First-principles data

Formula, Space group, Case, Theory, Remark, Surface energy [J/m2]
BaSF(100) surface, C2/m, thickness t = 5.9 Å, HSE06 hybrid DFT, -, 0.59
MgZn2WN4(100) surface, I-42m, thickness t = 7.0 Å, r2SCAN meta-GGA, -, 2.36
LaZnSi(110) surface, I4_1md, thickness t = 4.5 Å, r2SCAN meta-GGA, -, 1.16
Y3Cu2(110) surface, Cmmm, thickness t = 12.7 Å, GGA-PBEsol, -, 1.31
Hf3Ti2In, Cmmm, "(010) surface, 6.6 Å film", DFT-LDA, doubtful: it includes the strain energy of another functional's geometry, 2.42
SrTaIr(100) surface, P4/nmm, thickness t = 9.0 Å, PET-MAD-S 1.6 (machine-learned potential), -, 1.52
Zr2Mo3Ge4(010) surface, P2_1/c, thickness t = 10.2 Å, r2SCAN meta-GGA, -, 1.89
BaCuAs(110) surface, I4_1md, thickness t = 4.7 Å, MACE-MPA-0 (machine-learned potential), -, 0.54